DFT results

* CuVBr<sub>4</sub> (P2/c, #13): r2SCAN+U+rVV10 calculated direct band gap 0.43 eV
* Se (Im-3m): GGA-PBE formation energy 0.3 eV per atom [measured: Se (amorphous, vitreous): formation enthalpy 5 kJ/mol (298 K, relative to gray Se)]
* NdTaO<sub>4</sub> (C2/c, #15): GGA-PBE formation energy -3.2 eV per atom
* ScVGe (P4/nmm, #129): GGA-PBEsol ρ<sub>calc</sub> 5.63 g/cc, total DOS at the Fermi energy 1.10 per eV per atom
* Ba<sub>2</sub>Be<sub>3</sub>O<sub>5</sub> (P321, #150): r²SCAN shear modulus of elasticity 49.5 GPa, Young's modulus E 128 GPa
* TiH (Ibam, #72): GGA-PBEsol ρ<sub>calc</sub> 4.28 g/cc, total DOS at the Fermi energy 0.85 per eV per atom
* TiAgZn (P6<sub>3</sub>/mmc, #194): GGA-PBEsol V/N 15 Å³ per atom
* Lu3GaO6 (Cmc21): GGA-PBE calculated E<sub>gap</sub> 3.3 eV
* TiVSi (P4/nmm): GGA-PBE net magnetization 0.0 μB per atom
* MnV<sub>3</sub>O<sub>6</sub> (R3, #146): r2SCAN+rVV10 max. atomic moment 3.92 μ_B, net magnetization 0.00 T, magnitude of the spin polarisation of the Fermi-level density of states 100 %, energy gain of the FM state over the most stable alternative spin configuration -13 meV per magnetic atom
* Ba<sub>3</sub>FeOsO<sub>7</sub> (I4mm, #107): r2SCAN+U ΔE vs. competing phases 19 meV/atom
* BePtBr<sub>4</sub> (C2/c, #15): HSE06+D3 formation energy -0.6 eV per atom